Calculated properties

1. LaYCu2S4 [P-3m1], +0.75% biaxial strain in the (11-20) plane: optB88-vdW volume per atom 28 Å3/atom
2. Hf2ZrGeO8 [I-4]: r²SCAN low-frequency dielectric constant 22
3. Na4AuIBrCl [P2/m]: rMS-RPBEl conduction-band effective mass 0.38 mₑ
4. CrB-type YGe, -1.2% uniaxial strain along [100]: optB88-vdW (remark: without LO-TO splitting) highest optical phonon frequency at Γ 201 cm^-1
5. Sc2Te2Se [Cc], +3% shear strain between [010] and [001]: HSE06 calculated lowest direct band-gap energy E_dir 1.340 eV, energy relative to the unstrained structure 2.874 meV atom⁻¹, τ 1.086 GPa
6. SrAg2GeP [I4mm]: BEEF-vdW electronic density of states near the Fermi level (within about 0.2 eV) 0.217 states/eV per atom
7. Ga2SnGeSe2 [R3m]: LDA volume per atom 25 Å3/atom
8. zinc-blende MgSe, +3% biaxial strain in the (001) plane: HSE06 calculated band gap Eg 3.4 eV; vs measured: unstrained MgSe (zinc blende, F-43m): band gap = 4.05 eV (300 K)
9. B2PN [I-42d]: GFN1-xTB (tight binding) elastic stiffness coefficient c13 138.8 GPa, elastic stiffness coefficient c33 442.6 GPa, elastic stiffness coefficient c44 242.9 GPa, Poisson's ratio (Hill) 0.171, HV (empirical estimate) 30.99 GPa, polycrystalline P-wave velocity 12.74 km s⁻¹
10. Al4C2SSe [I-4]: PBEsol volume per atom 16 Å3/atom
11. RhTeS2 [C2/m]: N12 B0 96 GPa
12. K3InBr4 [I4/mmm], +3.6% biaxial strain in the (001) plane: PBEsol (remark: without LO-TO splitting) highest optical phonon frequency at Γ 128 cm^-1